First-principles data

formula; symmetry; system; functional; remark; result; experimental value
(0001)-oriented α-quartz SiO2 surface; P3_221, trigonal; 9.2 Å film; LAK; doubtful: it includes the strain energy of another functional's geometry; specific surface energy 2.5 J m⁻²; SiO2 (quartz, P3121): mean surface energy 0.78 J/m² (powder)
NaPt3B; P6/mmm, hexagonal; neutral B(i) defect, 30-atom cell; DFT-PBEsol; -; electronic DOS in a window of about ±0.4 eV centered on the Fermi energy 0.252 states/eV per atom; -
NbTiN2; P3m1, trigonal; -; PET-MAD-S 1.6 (machine-learned potential); -; E_form -1.3 eV atom⁻¹; -
HfSeTe; -; two-dimensional (2D) nanosheet; AM05; doubtful; workfunction 4.7 eV; -